Simulation summary

BaO₃Sr₂ (#164) | r²SCAN | one-dimensional root-mean-square displacement of oxygen at 0 K: 6.5 pm | one-dimensional root-mean-square displacement of oxygen at room temperature: 9.8 pm | one-dimensional root-mean-square displacement of strontium at 0 K: 4.0 pm | one-dimensional root-mean-square displacement of strontium at room temperature: 8.3 pm | one-dimensional root-mean-square displacement of barium at 0 K: 3.8 pm | one-dimensional root-mean-square displacement of barium at room temperature: 9.0 pm
AlPSi (#160) | r²SCAN | one-dimensional root-mean-square displacement of aluminum at 0 K: 5.1 pm | one-dimensional root-mean-square displacement of aluminum at room temperature: 8.4 pm | one-dimensional root-mean-square displacement of silicon at 0 K: 4.9 pm | one-dimensional root-mean-square displacement of silicon at room temperature: 7.9 pm | one-dimensional root-mean-square displacement of phosphorus at 0 K: 4.8 pm | one-dimensional root-mean-square displacement of phosphorus at room temperature: 8.0 pm
AlPSZn (#160) | r²SCAN | one-dimensional root-mean-square displacement of aluminum at 0 K: 5.1 pm | one-dimensional root-mean-square displacement of aluminum at room temperature: 8.7 pm | one-dimensional root-mean-square displacement of phosphorus at 0 K: 4.8 pm | one-dimensional root-mean-square displacement of phosphorus at room temperature: 8.4 pm | one-dimensional root-mean-square displacement of sulfur at 0 K: 4.9 pm | one-dimensional root-mean-square displacement of sulfur at room temperature: 8.8 pm
ordered W₀.₇₅Mo₀.₂₅Se₂ (#187) | r²SCAN | one-dimensional root-mean-square displacement of selenium at 0 K: 3.6 pm | one-dimensional root-mean-square displacement of selenium at room temperature: 7.4 pm | one-dimensional root-mean-square displacement of molybdenum at 0 K: 3.2 pm | one-dimensional root-mean-square displacement of molybdenum at room temperature: 6.7 pm | one-dimensional root-mean-square displacement of tungsten at 0 K: 2.7 pm | one-dimensional root-mean-square displacement of tungsten at room temperature: 6.6 pm
BrClO₂Sc₂ (#25) | r²SCAN | one-dimensional root-mean-square displacement of oxygen at 0 K: 5.4 pm | one-dimensional root-mean-square displacement of oxygen at room temperature: 9.0 pm | one-dimensional root-mean-square displacement of chlorine at 0 K: 6.2 pm | one-dimensional root-mean-square displacement of chlorine at room temperature: 13.9 pm | one-dimensional root-mean-square displacement of scandium at 0 K: 4.2 pm | one-dimensional root-mean-square displacement of scandium at room temperature: 8.5 pm
GaAl3N4 (Cm) | r²SCAN | one-dimensional root-mean-square displacement of nitrogen at 0 K: 4.8 pm | one-dimensional root-mean-square displacement of nitrogen at room temperature: 5.9 pm | one-dimensional root-mean-square displacement of aluminum at 0 K: 4.2 pm | one-dimensional root-mean-square displacement of aluminum at room temperature: 5.6 pm | one-dimensional root-mean-square displacement of gallium at 0 K: 3.4 pm | one-dimensional root-mean-square displacement of gallium at room temperature: 5.5 pm
orthorhombic CaO₃Ti (#62) | r²SCAN | one-dimensional root-mean-square displacement of oxygen at 0 K: 5.6 pm | one-dimensional root-mean-square displacement of oxygen at room temperature: 7.8 pm | one-dimensional root-mean-square displacement of calcium at 0 K: 4.9 pm | one-dimensional root-mean-square displacement of calcium at room temperature: 8.3 pm | one-dimensional root-mean-square displacement of titanium at 0 K: 3.9 pm | one-dimensional root-mean-square displacement of titanium at room temperature: 6.5 pm
DyP₂Se₆Tl (#4) | r²SCAN | one-dimensional root-mean-square displacement of phosphorus at 0 K: 4.7 pm | one-dimensional root-mean-square displacement of phosphorus at room temperature: 10.7 pm | one-dimensional root-mean-square displacement of selenium at 0 K: 4.7 pm | one-dimensional root-mean-square displacement of selenium at room temperature: 12.3 pm | one-dimensional root-mean-square displacement of dysprosium at 0 K: 3.7 pm | one-dimensional root-mean-square displacement of dysprosium at room temperature: 11.2 pm
Cu₂Ga₂S₃Te (#5) | r²SCAN | one-dimensional root-mean-square displacement of tellurium at 0 K: 3.7 pm | one-dimensional root-mean-square displacement of tellurium at room temperature: 9.0 pm
Ho(OH)2Cl (P21/m) | r²SCAN | one-dimensional root-mean-square displacement of hydrogen at 0 K: 13.8 pm | one-dimensional root-mean-square displacement of hydrogen at room temperature: 16.1 pm | one-dimensional root-mean-square displacement of oxygen at 0 K: 5.7 pm | one-dimensional root-mean-square displacement of oxygen at room temperature: 8.7 pm | one-dimensional root-mean-square displacement of chlorine at 0 K: 5.7 pm | one-dimensional root-mean-square displacement of chlorine at room temperature: 10.6 pm
TiS3 (P21/m) | r²SCAN | one-dimensional root-mean-square displacement of sulfur at 0 K: 5.2 pm | one-dimensional root-mean-square displacement of sulfur at room temperature: 9.6 pm | one-dimensional root-mean-square displacement of titanium at 0 K: 4.2 pm | one-dimensional root-mean-square displacement of titanium at room temperature: 7.9 pm
Be₂CuGaSe₄ (#121) | r²SCAN | one-dimensional root-mean-square displacement of beryllium at 0 K: 7.0 pm | one-dimensional root-mean-square displacement of beryllium at room temperature: 9.9 pm | one-dimensional root-mean-square displacement of copper at 0 K: 4.9 pm | one-dimensional root-mean-square displacement of copper at room temperature: 10.8 pm | one-dimensional root-mean-square displacement of gallium at 0 K: 4.2 pm | one-dimensional root-mean-square displacement of gallium at room temperature: 8.7 pm